First-principles data

MgIn3 [Pm-3m], Zn substituting for Mg, 1 in 8 by PBE -> lattice constant a 4.657 Å, mean distance from the doped site to its 12 nearest neighbours 3.265 Å, change in volume per atom -0.246 %
C1 La1 Li3 Se1 [No. 8], substitutional P on the Se site, 1 in 4 by PET-OMat-S (machine-learned potential) -> substitution energy 1.58 eV